{"compound": "Hf10Ta2Be4HgSi8Te4", "space_group": "C2/m", "method": "r2SCAN+rVV10", "decomposition energy (negative if stable) [meV atom⁻¹]": 55, "density of states at the Fermi level [per eV per atom]": 0.26}
{"compound": "Mo-Rh-Al compound Mo23Rh4Al3", "space_group": "P4/mmm", "method": "DFT-r2SCAN", "decomposition energy (negative if stable) [meV atom⁻¹]": 53, "density of states at the Fermi level [per eV per atom]": 0.59}